| crystal | symmetry | method | net magnetic moment μ [μB per atom] |
|---|---|---|---|
| CdZn4Te4S | Imm2 | r²SCAN+rVV10 | 0.0 |